Simulation summary

polar orthorhombic HfO<sub>2</sub> (space group Pca2_1) with 12.5% of the cations replaced by Al and 6.25% by Mo, stress-free, one SQS (Hf<sub>26</sub>Al<sub>4</sub>Mo<sub>2</sub>O<sub>64</sub>), homogeneous switching, polar layers become spacers and spacers become polar; PBEsol (remark: not checked against measurements); switching barrier: 19.0 meV per formula unit; energy of the reversed state relative to the start, with the dopants left in place: -17.6 meV per formula unit; spontaneous polarization (half the charge switched along c): 35.4 μC/cm²
barium-doped ZrO<sub>2</sub> in the polar Pca2_1 phase, Ba on 6.25% of cation sites with compensating V_O on 3.12% of O sites, (111) film, ε<sub>xx</sub> = ε<sub>yy</sub> = 0%, single SQS cell (Zr<sub>30</sub>Ba<sub>2</sub>O<sub>62</sub>), lowest unconstrained switching pathway found, 32 f.u. switched; r²SCAN+rVV10 (remark: not checked against measurements); switching barrier: 22.6 meV per formula unit